Computed values

formula  system  method  remark  result
amorphous Al2O3 with a surface fluorine density of 7.2 nm⁻²  Hf atom (in Cl3Hf; bonded to 3 Cl, and to 2 F and O of the surface) of reacted HfCl4 (split into Cl3Hf (on F and O) and Cl (on Al)), surface coverage 0.90 nm⁻²  PBEsol ΔSCF on r2SCAN+rVV10 geometries  not checked against measurements; one small patch, and a learned potential made the glass; the surface is metastable, as it has a lower form; other products may be lower; less sure for a transition metal in a compound  core-level Hf 4f7/2 binding-energy shift (relative to Hf bonded to 4 Cl in gaseous HfCl4) -0.37 eV
a-Si3N4 with 4.3 NH2/nm² and 4.3 NH/nm²  MoO2Cl2 adsorbed on a full inhibitor layer of dichlorodimethylsilane (bound by SiMe2Cl2 + H* → SiC2H6Cl* + HCl; 2.6 per nm²), less one molecule per cell,, 1.16 nm² supercell, gas pressure 10 Pa  transition-state theory on rev-vdW-DF2//r2SCAN+rVV10  not checked against measurements; one patch of a glass that a learned potential made; the slab has a lower form; with estimated vibrations  log10 of the equilibrium fractional coverage by the intact molecule, ignoring reactions (400 °C) -6.3
bulk GaN (P63mc) in which silicon occupies 6.25% of the gallium positions (impurity density 2.7×10²¹ cm⁻³)  periodic charge-neutral doping, pristine r2SCAN lattice constants, SOC not included  LAK on r2SCAN geometries  not checked against measurements  Fermi level above the conduction band edge (undoped host with as many electrons in jellium) 1.865 eV
bare amorphous HfO2  ligand transfer O* + Hacac → O-H* + acac*, which hands acac to a top Hf atom (originally bonded to 5 O), 1.19 nm² cell  ωB97M-V//r2SCAN+rVV10  not checked against measurements; one patch of a glass that a learned potential made  adsorption energy before reaction (negative if bound) -2.01 eV; reaction energy (from the separated reactants to the product) -3.31 eV